Simulation summary

1. (001) ordered TiGe0.5Si1.5 surface in C222_1, TiSi2 termination above TiGeSi and, on the other side, TiGeSi termination above TiSi2: r2SCAN average surface energy 1.93 J m⁻², tensile surface stress averaged over both faces and all in-plane directions 2.8 N/m
2. Ag3SeF2 in Immm, (011) surface, ending in F over Ag and, on the other side, ending in Ag over F: r2SCAN average surface energy 0.45 J m⁻², tensile surface stress averaged over both faces and all in-plane directions -0.4 N/m